DFT results

According to r2SCAN meta-GGA, Cs4 O5 Rh1 (P2_1/m) has a theoretical band gap of 0.14 eV.